[transition-state theory on HSE06-D3(BJ)//r2SCAN+rVV10] dried amorphous SiO2, with strained, exposed Si and 1.4 free OH per nm², reaction O-H* + Si2Cl6 → O-Si(SiCl3)Cl2* + HCl (first ligand exchange; SiCl3 = trichlorosilyl), 1.45 nm² cell (remark: r2SCAN+rVV10 missed its lab check on barriers; may bind too strongly, as part of the slab is held; one patch of a glass that a learned potential made): log10(k_f/s⁻¹) at 100 °C starting from the adsorbed pre-reaction complex = -1.4, log10(k_f/s⁻¹) at 200 °C starting from the adsorbed pre-reaction complex = 1.3, log10(k_f/s⁻¹) at 300 °C starting from the adsorbed pre-reaction complex = 3.0, log10(k_f/s⁻¹) at 400 °C starting from the adsorbed pre-reaction complex = 4.2